Computed values

Hg4CdSe3Te2 [Imm2] (-0.8% biaxial strain in the (001) plane) was studied in GGA-PBEsol, where its energy relative to the unstrained cell equals 0.501 meV/atom and its mean in-plane stress, positive in tension equals -0.327 GPa.

Al2Cu2S3Te [C2] (+1.5% biaxial strain in the (100) plane) was studied in PET-MAD-S 1.6 (machine-learned potential), where its energy relative to the unstrained cell equals 2.229 meV/atom and its mean in-plane stress, positive in tension equals 1.157 GPa.

wurtzite ZnO [P63mc] (-3% biaxial strain in the (10-10) plane, other dimensions held) was studied in Tersoff (force field), where its energy relative to the unstrained cell equals 22.34 meV/atom and its mean in-plane stress, positive in tension equals -10.62 GPa.

Within MACE-MPA-0 (machine-learned potential), Zn4As2IBr [I-4] (-1.6% biaxial strain in the (100) plane) is found to have an energy relative to the unstrained cell of 1.700 meV/atom and a mean in-plane stress, positive in tension of -0.625 GPa.

Within GGA-PBEsol, orthorhombic AgCNS [Pnnm] (-1% biaxial strain in the (001) plane) is found to have an energy relative to the unstrained cell of 0.332 meV/atom and a mean in-plane stress, positive in tension of -0.280 GPa.

Bi2Ba2O2S3 [C2/m] (-0.75% biaxial strain in the (100) plane) was studied in optB88-vdW, where its energy relative to the unstrained cell equals 0.690 meV/atom and its mean in-plane stress, positive in tension equals -0.577 GPa.

Within PET-OMAD-S (machine-learned potential), AgCs2As [Cmcm] (+4.5% biaxial strain in the (001) plane, other dimensions held) is found to have an energy relative to the unstrained cell of 16.54 meV/atom and a mean in-plane stress, positive in tension of 1.464 GPa.

Within GGA-PBEsol, Cu2BaO2 [I41/amd] (+4.5% shear strain between [100] and [001]) is found to have an energy relative to the unstrained cell of 1.735 meV/atom and a shear stress of 0.777 GPa.

Sn2Cu2Sr [C2/m] (+2% uniaxial strain along [001], other dimensions held) was studied in PET-MAD-S 1.6 (machine-learned potential), where its energy relative to the unstrained cell equals 3.270 meV/atom and its uniaxial stress, positive in tension equals 2.275 GPa.

rock-salt HfN [Fm-3m] (+5.4% shear strain between [110] and [001]) was studied in PET-OMAD-S (machine-learned potential), where its energy relative to the unstrained cell equals 11.73 meV/atom and its shear stress equals 5.621 GPa.

Within GGA-PBEsol, Al6PAs5 [C222] (-1.5% biaxial strain in the (001) plane) is found to have an energy relative to the unstrained cell of 3.663 meV/atom and a mean in-plane stress, positive in tension of -1.735 GPa.

Within PET-MAD-S 1.6 (machine-learned potential), Hg5CdS2Se4 [P1] (+1% biaxial strain in the (001) plane, other dimensions held) is found to have an energy relative to the unstrained cell of 2.038 meV/atom and a mean in-plane stress, positive in tension of 1.086 GPa.

AlGa4P4As [Imm2] (-0.8% biaxial strain in the (010) plane) was studied in MACE-MPA-0 (machine-learned potential), where its energy relative to the unstrained cell equals 1.374 meV/atom and its mean in-plane stress, positive in tension equals -1.294 GPa.

Within MACE-MPA-0 (machine-learned potential), double perovskite strontium aluminum niobate (+1% biaxial strain in the (110) plane, other dimensions held) is found to have an energy relative to the unstrained cell of 2.904 meV/atom and a mean in-plane stress, positive in tension of 3.719 GPa.

Al3PSb2 [I-4m2] (-1.5% biaxial strain in the (001) plane) was studied in PET-OMAD-S (machine-learned potential), where its energy relative to the unstrained cell equals 3.244 meV/atom and its mean in-plane stress, positive in tension equals -1.314 GPa.

Within GGA-PBEsol, Na2KPOS3 [Cm] (+1.5% biaxial strain in the (001) plane) is found to have an energy relative to the unstrained cell of 1.007 meV/atom and a mean in-plane stress, positive in tension of 0.477 GPa.

Al2Se5 [I4/m] (+2% uniaxial strain along [100], other dimensions held) was studied in AM05, where its energy relative to the unstrained cell equals 1.311 meV/atom and its uniaxial stress, positive in tension equals 0.925 GPa.

Within LDA, SiGe [P-6m2] (+1.2% shear strain between [0001] and [11-20]) is found to have an energy relative to the unstrained cell of 0.455 meV/atom and a shear stress of 0.586 GPa.

Within GFN1-xTB (tight binding), c-boron phosphide (-3.6% biaxial strain in the (111) plane, other dimensions held) is found to have an energy relative to the unstrained cell of 45.73 meV/atom and a mean in-plane stress, positive in tension of -18.47 GPa.

Nb2O2IBr3 [P1] (+2% uniaxial strain along [010]) was studied in rVV10, where its energy relative to the unstrained cell equals 2.539 meV/atom and its uniaxial stress, positive in tension equals 1.667 GPa.

Ga2S2Te [I41md] (+3% uniaxial strain along [100]) was studied in WC, where its energy relative to the unstrained cell equals 3.346 meV/atom and its uniaxial stress, positive in tension equals 1.501 GPa.

Sr3Ti2SnO9 [P-3m1] (-3.6% uniaxial strain along [11-20]) was studied in rigid-ion Morse (force field), where its energy relative to the unstrained cell equals 13.38 meV/atom and its uniaxial stress, positive in tension equals -9.710 GPa.

Within PET-MAD-S 1.6 (machine-learned potential), InSc3N4 [Cmmm] (+1.5% biaxial strain in the (001) plane) is found to have an energy relative to the unstrained cell of 6.982 meV/atom and a mean in-plane stress, positive in tension of 6.238 GPa.

Within TM, AlGa2Ir3 [P4/mmm] (+1.5% biaxial strain in the (001) plane) is found to have an energy relative to the unstrained cell of 7.551 meV/atom and a mean in-plane stress, positive in tension of 5.405 GPa.